First-principles data

With transition-state theory on HSE06-D3(BJ)//r2SCAN+rVV10, we obtain for the reaction O-[C3H9Si]* + Hf(OiPr)4 → O-Hf(OiPr)3* + [C3H9Si]OiPr (Hf(OiPr)4 = tetraisopropoxohafnium) at a full inhibitor layer of (dimethylamino)trimethylsilane (bound by SiMe3(NMe2) + H* → SiC3H9* + C2H7N; 2.5 per nm²) on amorphous HfO2 surface bearing 6.7 OH groups per nm² (1.19 nm² cell, gas at 10 Pa) (remark: not checked against measurements; crowded by its periodic images; one patch of a glass that a learned potential made; with estimated vibrations) a log10 of the rate constant from the adsorbed state in s⁻¹ at 250 °C of -5.0.

With transition-state theory on ωB97M-V//r2SCAN+rVV10, we obtain for the reaction O-H* + Si(OH)(OtBu)3 → O-Si(OH)(OtBu)2* + tBuOH (Si(OH)(OtBu)3 = tris(tert-butoxy)(hydroxy)silane) at a full inhibitor layer of (dimethylamino)trimethylsilane (bound by SiMe3(NMe2) + H* → SiC3H9* + C2H7N; 0.7 per nm²) on methylated amorphous SiO2 with 2.8 Si-CH3/nm² and 1.4 OH/nm² (model of SiOCH) (1.45 nm² cell, gas at 10 Pa) (remark: not checked against measurements; one patch of a glass that a learned potential made; the slab may have a lower form; with estimated vibrations) a log10 of the rate constant from the adsorbed state in s⁻¹ at 250 °C of -7.5.

With transition-state theory on optB88-vdW//r2SCAN+rVV10, we obtain for the reaction Ru(PhEt)* + H2 → RuH(PhEt·H)* on amorphous Si3N4 with 4.3 NH2 and 4.3 NH per nm², carrying the product of Ru(PhEt)(Et-chd) → Ru(PhEt)* + Et-chd (1.16 nm² cell, gas at 10 Pa) (remark: not checked against measurements; a lower path may exist; a spin crossing wasn't calculated; includes a rearrangement of the surface; its edge-sharing tetrahedra may be unusually reactive; its electronic state is in doubt; one patch of a glass that a learned potential made; the precursor's own reaction is doubtful; the reference surface relaxed to a lower form; the slab has a lower form; the surface rearranged as it relaxed) a log10 of the rate constant from the adsorbed state in s⁻¹ at 250 °C of 8.6.

With transition-state theory on optB88-vdW//r2SCAN+rVV10, we obtain for the reaction Ru(dmpd)2 → Ru(dmpd)* + dmpd* (Ru(dmpd)2 = bis(2,4-dimethylpentadienyl)ruthenium) at a full inhibitor layer of butanethiol (bound by BuSH → C4H9S* + ½ H2; 6.1 per nm²), less one molecule per cell, on bare Cu(111) surface (1.48 nm² cell, gas at 10 Pa) (remark: not checked against measurements; a surface atom is drawn up, over an unknown barrier; from a constrained structure, not a true saddle; its electronic state is in doubt; with estimated vibrations) a log10 of the rate constant from the adsorbed state in s⁻¹ at 250 °C of -31.2.

With transition-state theory on optB88-vdW//r2SCAN+rVV10, we obtain for the reaction Ru(dmpd)* + H2 → RuH* + Hdmpd on amorphous TiO2 with 4.1 OH per nm², carrying the product of O-H* + Ru(dmpd)2 → O-Ru(dmpd)* + Hdmpd (1.46 nm² cell, gas at 10 Pa) (remark: not checked against measurements; one patch of a glass that a learned potential made; the precursor's own reaction is doubtful; with estimated vibrations) a log10 of the rate constant from the adsorbed state in s⁻¹ at 250 °C of 10.1.

Calculations on the reaction RuCp2 → Ru(C5H5)* + C5H5* (RuCp2 = bis(cyclopentadienyl)ruthenium) on amorphous InGaZnO4 with 6.9 OH per nm² (1.16 nm² cell, gas at 10 Pa) with transition-state theory on HSE06-D3(BJ)//r2SCAN+rVV10 (remark: r2SCAN+rVV10 missed its lab check on sticking probabilities; one patch of a glass that a learned potential made; other bonds change too; the saddle may be that of another motion; the slab has a lower form; with estimated vibrations) yield a log10 of the rate constant from the adsorbed state in s⁻¹ at 250 °C of -12.9.

With transition-state theory on optB88-vdW//r2SCAN+rVV10, we obtain for the reaction [C4H9S]* + HfCp(OMe)3 → OMe* + [C4H9S]Hf(C5H5)(OMe)2 (HfCp(OMe)3 = (cyclopentadienyl)trimethoxohafnium) at a full inhibitor layer of butanethiol (bound by BuSH → C4H9S* + ½ H2; 6.1 per nm²), less one molecule per cell, on bare W(110) surface (1.48 nm² cell, gas at 10 Pa) (remark: not checked against measurements; from a constrained structure, not a true saddle; the reference layer relaxed to a lower form; with estimated vibrations) a log10 of the rate constant from the adsorbed state in s⁻¹ at 250 °C of -28.9.

With transition-state theory on rev-vdW-DF2//r2SCAN+rVV10, we obtain for the reaction Hf(MeCp)2Me(OMe) → Hf(MeCp)2(OMe)* + Me* (Hf(MeCp)2Me(OMe) = methoxo(methyl)bis(methylcyclopentadienyl)hafnium) on amorphous Al2O3 with 7.2 F per nm² (2.22 nm² cell, gas at 10 Pa) (remark: this method missed its lab check on sticking probabilities; a lower path may exist; a structure isn't fully relaxed; one patch of a glass that a learned potential made; the slab has a lower form; with estimated vibrations) a log10 of the rate constant from the adsorbed state in s⁻¹ at 250 °C of -2.5.

Calculations on the reaction RuCp2 → C10H9Ru* + H* (by C-H scission; RuCp2 = bis(cyclopentadienyl)ruthenium) on disordered RuO2 on Ru(0001) with an OH density of 3.8 nm⁻² (ruthenium native-oxide model) (1.57 nm² cell, gas at 10 Pa) with transition-state theory on rev-vdW-DF2//r2SCAN+rVV10 (remark: this method missed its lab check on sticking probabilities; a higher saddle may lie on the way; a lower path may exist; its electronic state is in doubt; one patch of a glass that a learned potential made; with estimated vibrations) yield a log10 of the rate constant from the adsorbed state in s⁻¹ at 250 °C of -5.5.

Calculations on the reaction Ru(tmm)(CO)3 → Ru(tmm)(CO)2* + CO* (Ru(tmm)(CO)3 = tricarbonyl(trimethylenemethane)ruthenium) at a full inhibitor layer of acetic acid (bound by AcOH → C2H3O2* + ½ H2; 7.2 per nm²) on bare Pt(111) surface (1.67 nm² cell, gas at 10 Pa) with transition-state theory on rev-vdW-DF2//r2SCAN+rVV10 (remark: not checked against measurements; from a constrained structure, not a true saddle; the inhibitors move aside, over an unknown barrier; with estimated vibrations) yield a log10 of the rate constant from the adsorbed state in s⁻¹ at 250 °C of -26.5.

With transition-state theory on HSE06-D3(BJ)//r2SCAN+rVV10, we obtain for the reaction [C4H9O3P]* + HfCl4 → Cl* + [C4H9O3P]HfCl3* at a full inhibitor layer of butylphosphonic acid (bound by BuPO3H2 → PC4H10O3* + H*; 2.8 per nm²), less one molecule per cell, on wurtzite CoO(0001) with 5.7 bridging OH per nm² (a model of native cobalt oxide) (1.40 nm² cell, gas at 10 Pa) (remark: not checked against measurements; from a constrained structure, not a true saddle; with estimated vibrations) a log10 of the rate constant from the adsorbed state in s⁻¹ at 250 °C of 3.7.

With transition-state theory on rev-vdW-DF2//r2SCAN+rVV10, we obtain for the reaction CCTBA → Co2(CO)5(C6H10)* + CO* (CCTBA = dicobalt hexacarbonyl tert-butylacetylene) at a full inhibitor layer of butanethiol (bound by BuSH → C4H9S* + ½ H2; 5.6 per nm²) on bare (100) face of TiN (1.78 nm² cell, gas at 10 Pa) (remark: not checked against measurements; from a constrained structure, not a true saddle; its electronic state is in doubt; the reference layer relaxed to a lower form; with estimated vibrations) a log10 of the rate constant from the adsorbed state in s⁻¹ at 250 °C of -54.0.